{"compound": "Al2Si2O7", "system": "(010)-cut slab, about 12 Å thick (on the ordered crystal's own axes), with In for the outermost Al", "method": "DFT-HSE06", "theoretical smallest direct gap [eV]": 4.346}
{"compound": "rhombohedral BaRhPt2Ga4", "space_group": "R-3m", "method": "DFT-HSE06", "density of states within about 0.2 eV of the Fermi level [states/eV per atom]": 0.407}
{"compound": "TiNbSe", "space_group": "P4/nmm", "system": "sheet, 1 layer", "method": "HSE06+D3(BJ)", "density of states within about 0.2 eV of the Fermi level [states/eV per atom]": 0.435}
{"compound": "Mo4MgAl19", "space_group": "P1", "system": "middle pair", "method": "DFT-r2SCAN", "remark": "doubtful: the reference from which the result counts may be unsound", "interaction energy of the pair (negative for attraction) [eV]": 0.200}
{"compound": "orthorhombic CsLi2Sb", "space_group": "Pmmn", "method": "DFT-r2SCAN", "theoretical band gap [eV]": 1.23}
{"compound": "triclinic BaWN3", "space_group": "P1", "system": "oxygen incorporated on the nitrogen sublattice (site 5 of 6), 1 in 18", "method": "AM05", "remark": "doubtful: it includes the strain energy of another functional's geometry", "substitution energy [eV]": -2.76}
{"compound": "monoclinic Ti2Sn3S6Se4", "space_group": "C2/m", "system": "ultrathin sheet, 1 layer", "method": "HSE06+D3(BJ)", "remark": "doubtful: it includes the strain energy of another functional's geometry", "energy of formation [eV per atom]": -0.67}
{"compound": "tetragonal Ta5W4Pt", "space_group": "P4/mmm", "system": "(101) surface, 12.7 Å film", "method": "DFT-HSE06", "density of states within about 0.2 eV of the Fermi level [states/eV per atom]": 0.543}
{"compound": "monoclinic InGaLu2O6", "space_group": "C2/m", "method": "LAK", "remark": "doubtful: it includes the strain energy of another functional's geometry", "energy of mixing from GaLuO3 and InLuO3 in the Cmcm structure [meV/atom]": 12.25}
{"compound": "PdZnF6", "space_group": "R-3", "system": "(11-20) surface, 7.5 Å film", "method": "WC", "surface energy [J/m²]": 0.76}
{"compound": "CdGa4O7", "space_group": "C2/c", "method": "GW (G0W0 from r²SCAN)", "theoretical widest gap near the Fermi level [eV]": 3.981, "theoretical gap between filled and empty levels [eV]": 3.981}
{"compound": "tetragonal LuCrO4", "space_group": "I4_1/amd", "system": "(110) surface, 4.9 Å film", "method": "DFT-r2SCAN", "mean distance to the nearest neighbour [Å]": 1.773, "distance between the film's outermost nuclei [Å]": 4.453, "shortest distance between two atoms [Å]": 1.653}
{"compound": "Ga5P3Sb2", "space_group": "Imm2", "system": "(010) surface, 10.1 Å film", "method": "PET-OMat-S (machine-learned potential)", "surface energy [J/m²]": 0.44}
{"compound": "trigonal RbPtO6I", "space_group": "P312", "method": "DFT-PBEsol", "elastic constant C33 [GPa]": 51.06, "elastic constant C44 [GPa]": 13.48, "Poisson's ratio (Hill average)": 0.305, "longitudinal speed of sound in a polycrystal [km/s]": 4.001, "transverse speed of sound in a polycrystal [km/s]": 2.121, "elastic Debye temperature [K]": 277.0}
{"compound": "cubic Mo6NiRh", "space_group": "Pm-3", "method": "PET-OMat-S (machine-learned potential)", "bulk modulus [GPa]": 240}
{"compound": "hexagonal ReCoSi", "space_group": "P-62m", "method": "SCAN+rVV10", "density of states within about 0.4 eV of the Fermi level [states/eV per atom]": 0.697}
{"compound": "tetragonal Y2Pd5Ge2", "space_group": "P4/mmm", "method": "DFT-PBEsol", "density of states within about 0.4 eV of the Fermi level [states/eV per atom]": 0.372}
{"compound": "β-Co2As2O7", "system": "(110) surface, 5.0 Å film", "method": "DFT-r2SCAN", "largest spin moment on one atom [μB]": 2.599}
{"compound": "HfTaMn2", "space_group": "P4/mmm", "system": "Sc substituting for Hf, 1 in 8", "method": "DFT-PBEsol", "density of states within about 0.4 eV of the Fermi level [states/eV per atom]": 0.914, "largest spin moment on one atom [μB]": 0.000}
{"compound": "Ti3VO8", "space_group": "Immm", "system": "(010) surface, 9.7 Å film", "method": "DFT-PBEsol", "surface energy [J/m²]": 0.78}
{"compound": "hexagonal Y6FeIn2", "space_group": "P-62m", "system": "gallium incorporated on the indium sublattice, 1 in 6", "method": "DFT-PBEsol", "remark": "doubtful: this method may have relaxed the cell to another structure than the given one", "substitution energy [eV]": -0.17}
{"compound": "tetragonal RbAuS2", "space_group": "P4/mbm", "system": "(101) surface, 14.5 Å film", "method": "rev-vdW-DF2", "ionization potential [eV]": 4.57}
{"compound": "K3Cl2I", "space_group": "P-3m1", "system": "(11-20) surface, 9.2 Å film", "method": "DFT-PBEsol", "theoretical smallest direct gap [eV]": 3.706}
{"compound": "orthorhombic Sc3FeC3", "space_group": "Cmcm", "system": "neutral scandium vacancy (site 1 of 2), 28-atom cell, from the pure elements", "method": "SevenNet-l3i5 (machine-learned potential)", "defect formation energy [eV]": 4.20}